DFT results

ZrO2 (polar orthorhombic, No. 29) doped with Gd and Nb on 6.25% and 6.25% of the cation sites respectively, stress-free, one quasi-random Zr28Gd2Nb2O64 cell, single domain, axis 1 the long one and 3 along the polarization as counted from fluorite
functional: HSE
remark: not checked against measurements
C11: 318 GPa
C22: 388 GPa
C33: 382 GPa
C23: 126 GPa
C13: 92 GPa
C12: 121 GPa

polar orthorhombic (Pca21) ZrO2 with Nd on 6.25% of the cation sites and compensating vacancies on 1.56% of the O sites, (001) film at +2% biaxial strain, one quasi-random Zr30Nd2O63 cell, single domain, axis 1 the long one and 3 along the polarization as counted from fluorite
functional: r2SCAN+rVV10
remark: not checked against measurements
C11: 230 GPa
C22: 335 GPa
C33: 324 GPa
C23: 102 GPa
C13: 69 GPa
C12: 69 GPa

wurtzite GaN with Li on 12.5% of the cation sites and Si on 25% of the cation sites, stress-free, one quasi-random Ga30Si12Li6N48 cell, single domain
functional: r2SCAN+rVV10
remark: not checked against measurements
C11: 341 GPa
C12: 120 GPa
C13: 90 GPa
C33: 376 GPa
C44: 96 GPa

polar orthorhombic (Pca21) ZrO2 with Si on 6.25% of the cation sites, (001) film at -3% biaxial strain, one quasi-random Zr30Si2O64 cell, single domain, axis 1 the long one and 3 along the polarization as counted from fluorite
functional: r2SCAN+rVV10
remark: not checked against measurements
C11: 440 GPa
C22: 360 GPa
C33: 353 GPa
C23: 154 GPa
C13: 134 GPa
C12: 202 GPa

wurtzite AlN with Sc on 41.7% of the cation sites, with the dopants filling whole columns along c, stress-free, Al28Sc20N48 cell, single domain
functional: GGA-PBEsol
C11: 287 GPa
C12: 156 GPa
C13: 135 GPa
C33: 154 GPa
C44: 102 GPa

HfO2 (polar orthorhombic, No. 29) doped with Al and Ta on 3.12% and 3.12% of the cation sites respectively, stress-free, one quasi-random Hf30AlTaO64 cell, single domain, axis 1 the long one and 3 along the polarization as counted from fluorite
functional: LDA
remark: not checked against measurements
C11: 412 GPa
C22: 413 GPa
C33: 403 GPa
C23: 138 GPa
C13: 127 GPa
C12: 162 GPa

Zn0.67Mg0.33O (wurtzite), Be content 8.33% of cation sites, stress-free, one quasi-random Zn28Mg16Be4O48 cell, single domain
functional: r2SCAN+rVV10
remark: not checked against measurements
C11: 215 GPa
C12: 124 GPa
C13: 110 GPa
C33: 202 GPa
C44: 47 GPa

polar orthorhombic (Pca21) ZrO2 with Mg on 9.38% of the cation sites and compensating vacancies on 4.69% of the O sites, stress-free, one quasi-random Zr29Mg3O61 cell, single domain, axis 1 the long one and 3 along the polarization as counted from fluorite
functional: GGA-PBEsol
remark: not checked against measurements; a more distorted form of the stress-free polar phase is lower
C11: 296 GPa
C22: 353 GPa
C33: 341 GPa
C23: 118 GPa
C13: 89 GPa
C12: 121 GPa